We ran DFT-r2SCAN on monoclinic In2TeSe (Cm) (48% unlike-species pairs, Cm ordering) (remark: doubtful: it includes the strain energy of another functional's geometry) and found that its formation enthalpy is -0.56 eV atom⁻¹.

When CoTiO3 (R-3) is calculated with PBE+U, the formation enthalpy is -2.63 eV atom⁻¹. In the lab, it shows a formation enthalpy of -291.5 kcal/mol (298 K).